First-principles data

We ran RPBE//r2SCAN+rVV10 on the etch reaction PbF2(s) + CH4(g) → PbF(CH3)(g) + HF(g) of PbF2 bulk (Fm-3m) (remark: only r2SCAN+rVV10 has a lab check's verdict) and found that its overall reaction energy per atom removed is 2.99 eV.

When polar orthorhombic (Pca21) HfO2 with Al on 12.5% of the cation sites and Ta on 12.5% of the cation sites (fully relaxed, single Hf24Al4Ta4O64 SQS) is calculated with r2SCAN+rVV10, the volume per cation site is 32.62 Å³ and the mean polar displacement of the anions from their fluorite sites is 0.213 Å.